compound	system	method	remark	result
amorphous InGaZnO4 generated with a cooling rate of 270 K/ps	O atom (bonded to 1 In, 2 Ga and 1 Zn; 3.43 Å from the defect) at interstitial H (charge +1; as a hydroxyl; nearest metals Ga at 2.3 Å, In at 2.5 Å, Ga at 2.5 Å, Zn at 2.6 Å and Ga at 2.7 Å)	LAK on r2SCAN geometries	such values missed their lab check; a learned potential made the glass	quadrupole coupling C_Q of ¹⁷O 2.56 MHz
CF2 on an amorphous SiO2 surface with an Si-CH3 density of 4.1 nm⁻²	coverage 0.69 per nm², reacted: CHF2 (with H from the surface, on C)	rev-vdW-DF2//r2SCAN+rVV10	not checked against measurements; one small patch, and a learned potential made the glass; other products may be lower	reactive adsorption energy from the gas (negative if exothermic) -2.65 eV